DFT results

Q: What does r2SCAN give for Zr3Co (Cmcm)?
A: The average DOS within approximately ±0.2 eV of the Fermi level is 1.169 states/eV per atom.

Task: estimate the LDA result for Mn2FeIn (F-43m) (remark: not the ground state).
Answer: average DOS within approximately ±0.2 eV of the Fermi level 1.446 states/eV per atom, mean Fermi velocity ⟨vF⟩ 1.727 10⁵ m/s, spin polarization near EF -36.83 % and largest atomic spin magnetic moment 3.130 Bohr magnetons

Task: estimate the HSE06 result for ZnNiLa2Si2 (Pmm2).
Answer: average DOS within approximately ±0.2 eV of the Fermi level 0.464 states/eV per atom

Q: What does LDA give for AuCuBa2O4 (P4/mmm) (-3% biaxial strain in the (100) plane)?
A: The average DOS within approximately ±0.2 eV of the Fermi level is 0.731 states/eV per atom and the largest atomic spin magnetic moment is 0.001 Bohr magnetons.

Task: estimate the HSE06 result for Cd5S2Se2Te (R3m).
Answer: average DOS within approximately ±0.2 eV of the Fermi level 0.090 states/eV per atom

Q: What does vdW-DF3-opt1 give for In2ZnLaAg (I4mm)?
A: The average DOS within approximately ±0.2 eV of the Fermi level is 0.512 states/eV per atom.

Task: estimate the PBEsol result for Mg3Hg2O5 (C2/m).
Answer: average DOS within approximately ±0.2 eV of the Fermi level 0.144 states/eV per atom, Hill-averaged shear modulus GH 25.42 GPa, polycrystalline Young's modulus (Hill) 71.73 GPa, Poisson's ratio (Voigt–Reuss–Hill average) 0.411, polycrystalline longitudinal elastic wave velocity vl 4.556 km s⁻¹ and transverse wave speed cT in a polycrystalline solid 1.774 km s⁻¹

Q: What does MS2 give for V4NbSc (F-43m) (remark: doubtful: the average over energy may be far from the value at the Fermi level itself, and can even change the other way)?
A: The average DOS within approximately ±0.2 eV of the Fermi level is 2.156 states/eV per atom.

Task: estimate the WC result for SnCu5Sb (P4/mmm).
Answer: average DOS within approximately ±0.2 eV of the Fermi level 0.292 states/eV per atom

Q: What does SCAN give for ZnCuLaMg (F-43m)?
A: The average DOS within approximately ±0.2 eV of the Fermi level is 0.490 states/eV per atom and the mean Fermi velocity ⟨vF⟩ is 4.641 10⁵ m/s.

Task: estimate the rSCAN result for WTiSi2 (Pmn2_1) (remark: doubtful: the average over energy may be far from the value at the Fermi level itself, and can even change the other way).
Answer: average DOS within approximately ±0.2 eV of the Fermi level 0.428 states/eV per atom

Task: estimate the HSE06 result for SnLaN (P4/nmm).
Answer: average DOS within approximately ±0.2 eV of the Fermi level 0.671 states/eV per atom, Hill-averaged shear modulus GH 6.69 GPa, polycrystalline Young's modulus (Hill) 18.76 GPa, elastic modulus C11 60.69 GPa, elastic modulus C12 54.96 GPa and elastic modulus C13 13.60 GPa

Task: estimate the LDA (VWN)+SOC result for Y3Zr2N4 (P-3m1).
Answer: average DOS within approximately ±0.2 eV of the Fermi level 0.442 states/eV per atom

Task: estimate the HSE06 result for TaRu5Si4 (P4/mmm) (at 8 GPa).
Answer: average DOS within approximately ±0.2 eV of the Fermi level 0.281 states/eV per atom

Task: estimate the HSE06 result for NiBiTe (Pmn21).
Answer: average DOS within approximately ±0.2 eV of the Fermi level 0.436 states/eV per atom

Q: What does PBEsol give for Rh3Ta (P6_3/mmc) (on the lattice of WRh3)?
A: The average DOS within approximately ±0.2 eV of the Fermi level is 0.625 states/eV per atom.

Q: What does r2SCAN+D3(BJ) give for OsOI2 (Immm)?
A: The average DOS within approximately ±0.2 eV of the Fermi level is 0.360 states/eV per atom and the mean Fermi velocity ⟨vF⟩ is 5.945 10⁵ m/s.

Task: estimate the PBEsol result for Nb4Ta3 (I4/mmm) (-1.6% biaxial strain in the (001) plane).
Answer: average DOS within approximately ±0.2 eV of the Fermi level 1.435 states/eV per atom, strain energy 5.995 meV atom⁻¹ and half-trace of the in-plane stress tensor (compression negative) -4.097 GPa

Q: What does PBEsol give for BaPtSi3 (I4mm)?
A: The average DOS within approximately ±0.2 eV of the Fermi level is 0.321 states/eV per atom.

Task: estimate the r2SCAN result for Sn2NbTa2 (P4/mbm).
Answer: average DOS within approximately ±0.2 eV of the Fermi level 0.611 states/eV per atom

Q: What does AM05 give for AlB3PAs3 (Pm)?
A: The average DOS within approximately ±0.2 eV of the Fermi level is 0.056 states/eV per atom.

Task: estimate the HSE06 result for Ag2LaSrP2 (P-3m1).
Answer: average DOS within approximately ±0.2 eV of the Fermi level 0.304 states/eV per atom

Q: What does MS-PBEl give for AlNi (C2/m)?
A: The average DOS within approximately ±0.2 eV of the Fermi level is 0.370 states/eV per atom and the mean Fermi velocity ⟨vF⟩ is 4.916 10⁵ m/s.

Q: What does HSE06 give for Cu4AgAl (F-43m)?
A: The average DOS within approximately ±0.2 eV of the Fermi level is 0.352 states/eV per atom.